First-principles data

[MVS] Ba2IrCu (R3m, no. 160), Pt_Cu center, site fraction 1/7: electronic DOS in a window of about ±0.4 eV centered on the Fermi energy = 0.632 states/eV per atom
[Hartree-Fock] MnBi2S4 (P-1, no. 2) (remark: not the ground state): largest local spin magnetic moment μ_spin = 4.722 Bohr magnetons
[r2SCAN] CdHgOSe (Pca21, no. 29), (100) facet, 10.0 Å thin film: average nearest-neighbor distance ⟨dNN⟩ = 2.277 Å, film thickness (nucleus to nucleus) = 8.807 Å, shortest nearest-neighbor distance = 2.094 Å
[r2SCAN] KYIn2I6 (R3), neutral Y-on-In antisite (site 1 of 2), 30-atom cell, from the pure elements: formation energy = -0.36 eV
[r2SCAN] Ti2PdGe2 (P4/mbm): formation energy = -0.64 eV atom⁻¹
[LDA] Ba2CuGe3 (Fmmm, no. 69), Cu_Ge^{×} center (site 1 of 2), 24-atom host supercell: electronic DOS in a window of about ±0.4 eV centered on the Fermi energy = 0.487 states/eV per atom
[r2SCAN] Ca2Zr3O8 (C2/m), (100) surface, 10.5 Å film: surface formation energy = 0.81 J/m2
[r2SCAN] Zr2Ti2VN5 (R-3m, no. 166), Na_Zr center, site fraction 1/8 (remark: doubtful: the cells may differ in a second way, such as a distortion that only some of them made, so their differences needn't come from the stated change): atomic volume change ΔΩ/Ω0 = -0.362 %
[r2SCAN] CaCu2Si (R-3m, no. 166), (10-10) facet, 7.1 Å thin film: average nearest-neighbor distance ⟨dNN⟩ = 2.466 Å, film thickness (nucleus to nucleus) = 6.291 Å, shortest nearest-neighbor distance = 2.306 Å
[r2SCAN] Pb3CdSn2Te6 (Pm, no. 6), V_Te^{×} center (next to 2 Cd, 2 Pb and 2 Sn), 24-atom simulation cell, with respect to the elemental phases: formation energy = 2.29 eV
[PET-OMat-S (machine-learned potential)] Al2BP3 (Cm, no. 8), V_Al^{×} center (site 2 of 4), 72-atom simulation cell, with respect to the elemental phases: formation energy = 3.70 eV
[PBEsol] PtCu (Pmc21): electronic DOS in a window of about ±0.4 eV centered on the Fermi energy = 0.712 states/eV per atom
[PET-OMat-S (machine-learned potential)] BaRhAg2In4 (R-3m, no. 166): C44 = 23.23 GPa, νH = 0.342, aggregate compressional wave velocity VP = 3.147 km/s, vt (polycrystal) = 1.542 km/s, ΘD (elastic) = 176.2 K
[r²SCAN+D3(BJ)] 4H(b)-TaSe2, Re_Ta center (site 2 of 2), site fraction 1/12: electronic DOS in a window of about ±0.4 eV centered on the Fermi energy = 0.451 states/eV per atom
[r²SCAN0] HgZn4S3Te2 (Cm), neutral Te interstitial, 30-atom cell: calculated width of the largest electronic gap close to EF = 2.520 eV, calculated gap between the highest occupied and lowest unoccupied levels = 2.520 eV
[r2SCAN] Hf2TaGe2 (P4/mbm, no. 127), (101) facet, 9.8 Å thin film: electronic DOS in a window of about ±0.2 eV centered on the Fermi energy = 0.520 states/eV per atom
[r2SCAN] AgZn4In (F-43m): unit-cell edge length a = 7.319 Å
[AM05] D019 Ti3In (P63/mmc), Zr substituting for In, 25% Zr: electronic DOS in a window of about ±0.4 eV centered on the Fermi energy = 1.245 states/eV per atom
[v2-sregTM] RuNiSi (Pnma, no. 62), (001) facet, 10.4 Å thin film: electronic DOS in a window of about ±0.2 eV centered on the Fermi energy = 0.935 states/eV per atom
[PBEsol] Mg4Zr5 (I4/mmm, no. 139), (100) facet, 14.1 Å thin film: electronic DOS in a window of about ±0.2 eV centered on the Fermi energy = 1.191 states/eV per atom
[r2SCAN] SrPd4In6 (I-42m), Zn substituting for Pd, 1 in 12: unit-cell edge length a = 7.047 Å, cell parameter along the c axis = 9.980 Å, mean distance between the dopant and its 8 nearest neighbours = 2.799 Å, atomic volume change ΔΩ/Ω0 = 0.042 %
[HSE06] TiVAl2 (I4/mmm, no. 139), (100) facet, 11.6 Å thin film: WF = 4.16 eV
[r²SCAN+D3(BJ)] SnGeSSe3 (P3m1, no. 156): formation energy = -0.31 eV atom⁻¹
[M05-2X] Cd2HgSeTe2 (P3m1, no. 156): calculated width of the largest electronic gap close to EF = 2.978 eV, calculated gap between the highest occupied and lowest unoccupied levels = 2.978 eV